crystal	symmetry	case	theory	remark	result
gas-phase reaction GaF3 → GaF2 + F	-	-	CCSD(T)//PBE0-D3(BJ)	not checked against measurements	bond dissociation enthalpy at 298 K 506.8 kJ/mol
BCl$_{3}$ on the hydroxylated ($\bar{1}$11) facet of monoclinic-phase ZrO$_{2}$ bearing 4.5 bridging OH nm⁻²	-	associative (non-dissociative) adsorption at 0.75 nm⁻²	r2SCAN+rVV10	not checked against measurements; a bond of the surface opens	adsorption energy (negative if bound) -2.67 eV
the gas-phase addition OsO4 + NH3 → OsO2(NH2O)(OH)	-	-	PBE0-D3(BJ)//ωB97X-D3(BJ)	not checked against measurements	activation enthalpy at 298 K (from separated reactants, singlet path) 144.7 kJ/mol
β-Ga2O3	C2/m	Fe on Ga's site, octahedral Ga site, charge +2, 3 unpaired electrons, no free-carrier scattering, 1e20 defects/cm³	r2SCAN + T-matrix and Boltzmann transport	this method missed its lab check on dopants that give free carriers; leaves out scattering by the defect's spin or reorientation; the change in the bonds probably reaches beyond the atoms calculated; the longest shear waves are probably too slow	mean phonon-defect scattering rate from the mass change alone (1 THz) 0.0031 ns⁻¹
α-Al$_{2}$O$_{3}$ (0001) (hydroxylated, bridging OH: 15.3 nm⁻²)	-	Al atom (in CH3AlCl; bonded to C and Cl, and to 3 O of the surface) of the adsorbed product of the step O-H* + AlMe2Cl → O-AlMeCl* + CH4, surface coverage 0.73 nm⁻²	r2SCAN ΔSCF on r2SCAN+rVV10 geometries	its lab check passed, but had no case like this; its calibration, in a metal, may not carry over; the product may have lower forms	core-level Al 2p3/2 binding energy (from the vacuum level of the adsorbate-free surface, calibrated to one measured line) 77.80 eV
F⁻-induced Ge–Si bond scission in the SiGe model cluster Ge(GeH$_{3}$)(SiH$_{3}$)(OH)-SiH$_{3}$ in water	-	direct mechanism with no adduct intermediate, 3 additional explicit waters, etchant concentration 1 mol/L	r2SCAN-D4/SMD//B3LYP-D4	this method missed its lab check	Gibbs energy of the reactant complex relative to the separated reactants (25 °C) 21.0 kJ/mol; Gibbs energy of the intermediate relative to the separated reactants (with the bond broken and a new group on the center, 25 °C) 135.7 kJ/mol; Gibbs energy of the second transition state relative to the separated reactants (H transfer, 25 °C) 124.9 kJ/mol; Gibbs energy of the product complex relative to the separated reactants (25 °C) 36.3 kJ/mol
wurtzite GaN alloyed with B at 16.7% of the cation sites	-	(0001) growth plane, +1% biaxial strain, disorder represented by a single quasi-random Ga$_{40}$B$_{8}$N$_{48}$ supercell	DFT-PBEsol	not checked against measurements; linear only in small fields	static permittivity perpendicular to c (at fixed strain) 10.85; static permittivity along c (at fixed strain) 12.25
organosilicate glass (SiCOH) with 25% of its bridges as Si-CH$_{2}$-Si (Si$_{32}$C$_{16}$O$_{48}$H$_{32}$ model)	-	reaction Si-C + NH3 → Si-NH2 + H-C of one molecule with one Si-C bond, 1.86 Å bond selected for a low-energy activated complex, first shell of 2 O and 2 C for the attacked Si, 2 H and 2 Si for the leaving C, Si–C–neighbor angles 105°, 106°, 126°	transition-state theory on r2SCAN+rVV10	not checked against measurements; the glass is a bond-switching model; no tunnelling or back reaction	log10 of the prefactor in s⁻¹ (including the zero-point term, 900 °C) 9.8
a-InGaZnO (In:Ga:Zn = 1:3:2)	-	O atom (neighbours Ga at 1.84 Å (which has 4 O), Ga at 2.05 Å (6 O), In at 2.16 Å (5 O); 3.23 Å from the defect) at an O vacancy (charge +1; the missing O was bonded to 1 In and 2 Zn; nearest metals In at 2.0 Å, Zn at 2.0 Å, Zn at 2.5 Å, In at 3.4 Å and In at 3.4 Å)	HSE06 on r2SCAN geometries	not checked against measurements; a learned potential made the glass; this form is never the stable one in HSE06	isotropic ¹⁷O hyperfine coupling -33.4 MHz; principal ¹⁷O hyperfine value (smallest in size) -23.8 MHz; principal ¹⁷O hyperfine value (middle in size) -24.0 MHz; principal ¹⁷O hyperfine value (largest in size) -52.5 MHz
C at the asymmetric 35.4° grain boundary (1 -4 1)/(-11 -4 5) (Σ27) in bcc Mo	-	lowest-energy solute arrangement identified, 1.58 per nm²	DFT-r2SCAN	the solute changed the boundary's structure	shortest C-Mo distance 2.06 Å; mean Bader charge of the C solute atoms -1.52 e; mean Voronoi volume of the C solute atoms 10.5 Å³
gaseous MoEtCl3⁻	-	quartet, anion of: trichloro(ethyl)molybdenum	ωB97X-D3(BJ)	-	largest Cl-Mo-Cl angle 146 degrees
otherwise H-terminated Si(001)-(2×1) with rebonded SB steps	-	reaction Si2H6(g) → SiH3* + SiH3* (dissociative adsorption) at the two atoms of the upper terrace's last dimer (bare Si and bare Si), slab model with a 4.73 nm² lateral cell	RPBE//r2SCAN+rVV10	not checked against measurements	adsorption energy before reaction (negative if bound) 0.11 eV; reaction energy (from the separated reactants to the product) -1.89 eV
a-InGaZnO (In:Ga:Zn = 5:1:3)	-	O atom (bonded to 3 In and 1 Zn at 2.06 to 2.23 Å), quenched, defect-free, sample ID 4	DFT-r2SCAN	such values missed their lab check; a learned potential made the glass; the sign means little, as η is near 1	quadrupole coupling C_Q of ¹⁷O 1.06 MHz; field-gradient asymmetry η 1
clean Ru(0001)	-	reaction Ru(EtCp)(NC4H4) → Ru(EtCp)* + NC4H4* (Ru(EtCp)(NC4H4) = (ethylcyclopentadienyl)(pyrrolyl)ruthenium) at a full inhibitor layer of acetic acid (bound by AcOH → C2H3O2* + ½ H2; 7.6 per nm²), 1.57 nm² surface unit cell, gas-phase pressure of 10 Pa	transition-state theory on optB88-vdW//r2SCAN+rVV10	not checked against measurements; a structure isn't fully relaxed; a surface atom is drawn up, over an unknown barrier; from a constrained structure, not a true saddle; its electronic state is in doubt; the inhibitors move aside, over an unknown barrier; with estimated vibrations	log10 of the rate constant of the reaction from the adsorbed state in s⁻¹ (250 °C) -61.5
a-InGaZnO (In:Ga:Zn = 1:1:2)	-	Zn atom (bonded to 4 O; to 3 O without the defect; 3.18 Å from the defect) at an O vacancy (charge 0; the missing O was bonded to 2 Ga and 1 Zn; nearest metals Ga at 1.4 Å, Ga at 1.4 Å, Zn at 2.1 Å, In at 3.1 Å and Zn at 3.2 Å)	DFT-r2SCAN	such values missed their lab check; a learned potential made the glass	quadrupole coupling C_Q of ⁶⁷Zn -30.7 MHz; field-gradient asymmetry η 0.53
Si$_{0.5}$Ge$_{0.5}$(100)(2×1) surface with one hydrogen atom bonded to each end of every dimer	-	F atom (bonded to Si of the surface; one of 2 alike) of reacted F2 (split into 2 × F (on Si)), surface coverage 0.82 nm⁻²	r2SCAN ΔSCF on r2SCAN+rVV10 geometries	not checked against measurements; one random arrangement of the alloy; other products may be lower	core-level F 1s binding-energy shift (relative to F bonded to F in gaseous F2) -6.03 eV; initial-state part of the F 1s shift (relative to F bonded to F in gaseous F2) -2.95 eV; final-state (screening) part of the F 1s shift (relative to F bonded to F in gaseous F2) -3.08 eV
amorphous InGaZnO$_{4}$ with 6.9 OH/nm²	-	reaction O-SiH2I* + H2O → O-SiH2(OH)* + HI (co-reactant's ligand exchange; following O-H* + SiH2I2 → O-SiH2I* + HI; the grafted Si is bonded to one O of the surface), slab model with a 1.16 nm² lateral cell	rev-vdW-DF2//r2SCAN+rVV10	not checked against measurements; one patch of a glass that a learned potential made	adsorption energy before reaction (negative if bound) -0.94 eV; reaction energy (from the separated reactants to the separated products) -0.05 eV; reaction energy (from the separated reactants to the separated products, at the best site found) -0.45 eV; reaction energy (from the separated reactants to the adsorbed products, before desorption) -0.51 eV; desorption energy of the gaseous product 0.45 eV
amorphous Ga-Zn-O with Ga:Zn = 1:2	-	Ga atom (bonded to 5 O; 3.88 Å from the defect) at interstitial H (charge -1; as H on metal; nearest metals Zn at 1.7 Å, Zn at 1.7 Å, Zn at 2.6 Å, Ga at 2.6 Å and Zn at 3.4 Å)	DFT-r2SCAN	such values missed their lab check; a learned potential made the glass; usually not the lowest form at this charge	quadrupole coupling C_Q of ⁷¹Ga 7.6 MHz; field-gradient asymmetry η 0.89
amorphous In-Zn-O with In:Zn = 2:1	-	In atom (neighbours O at 2.10, 2.11, 2.14, 2.17, 2.21 and 2.34 Å; nearest metal Zn at 3.12 Å; 2.91 Å from the defect) at interstitial H (charge 0; as H on metal; nearest metals Zn at 1.8 Å, Zn at 1.9 Å, Zn at 2.4 Å, In at 2.6 Å and In at 2.9 Å)	LAK on r2SCAN geometries	a learned potential made the glass; the structure isn't a minimum in HSE06; this form is never the stable one in HSE06	net s spin on the atom (in its PAW sphere) -0.002 electrons; net p spin on the atom (in its PAW sphere) -0.003 electrons; net d spin on the atom (in its PAW sphere) 0.000 electrons
low-cristobalite SiO$_{2}$ (101) facet terminated by single silanols at 4.9/nm²	-	N atom (in C6H16MoN3; bonded to C and Mo) of the adsorbed product of the step O-Mo(NtBu)2(NMe2)* → O-Mo(NtBu)(NMe2)(NH)* + Me2C=CH2 (earlier: Mo(NtBu)2(NMe2)2 binds at O-H and loses NMe2 as HNMe2), surface coverage 0.61 nm⁻²	PBEsol ΔSCF on r2SCAN+rVV10 geometries	not checked against measurements; the product may have lower forms	core-level N 1s binding-energy shift (relative to N bonded to C and Mo in gaseous Mo(NtBu)2(NMe2)2) 1.06 eV
bare TiN(100)	-	reaction Ru(PhEt)(Et-chd) → Ru(PhEt)* + Et-chd* (Ru(PhEt)(Et-chd) = (1-ethyl-1,4-cyclohexadiene)(ethylbenzene)ruthenium) at a full inhibitor layer of butylphosphonic acid (bound by BuPO3H2 → PC4H10O3* + ½ H2; 5.6 per nm²), 1.78 nm² cell	rev-vdW-DF2//r2SCAN+rVV10	not checked against measurements; a structure isn't fully relaxed; a surface atom is drawn up, over an unknown barrier; from a constrained structure, not a true saddle; its electronic state is in doubt	transition-state energy (relative to the separated reactants) 10.78 eV; activation barrier (from the adsorbed state) 11.24 eV; shift of the transition-state energy by the inhibitor (inhibited less uninhibited surface, each at its best site) 10.39 eV
splitting of Si(OSiH$_{3}$)$_{2}$(CH$_{3}$)–OSiH$_{3}$ (a cluster mimicking low-k organosilica) at the Si–O bond by H$_{2}$SO$_{4}$ under aqueous conditions	-	associative route in 1 M pre-associated etchant with 3 extra explicit solvent waters	ωB97M-V/SMD//B3LYP-D4	this method missed its lab check	gas-phase electronic part of the Gibbs energy barrier at 25 °C 9.4 kJ/mol; continuum solvation part of the Gibbs energy barrier at 25 °C 8.1 kJ/mol; zero-point part of the Gibbs energy barrier at 25 °C 3.1 kJ/mol; thermal enthalpy part of the Gibbs energy barrier at 25 °C -0.5 kJ/mol; entropic (-TΔS) part of the Gibbs energy barrier at 25 °C 62.3 kJ/mol
dissociative ionization of gaseous IrBr(CO)$_{2}$ by electron impact to give IrBr(CO) + CO⁺ + 2 e⁻	-	-	B2GP-PLYP-D3(BJ)//ωB97X-D3(BJ)	not checked against measurements; includes a large, rough spin-orbit shift	thermochemical threshold energy at 0 K 16.86 eV
dissociation of adsorbed AlI$_{3}$ into adsorbed AlI$_{2}$ and an adsorbed I atom on Al-terminated γ-TiAl(110)	-	-	rev-vdW-DF2	this method missed its lab check; it probably has a faster way to split; no saddle was found on the path; a reactant or product has no intact minimum	energy of the proposed path's top relative to the gas-phase reactant -2.30 eV